Task: estimate the EAM (force field) result for FeCo2 in P-6m2, No. 187 (P = 4 GPa).
Answer: V/N 11.0 Å^3/atom